Simulation summary

AK13 gives Ba3SiSeS3O (R3m) an average electron effective mass of 0.79 m₀.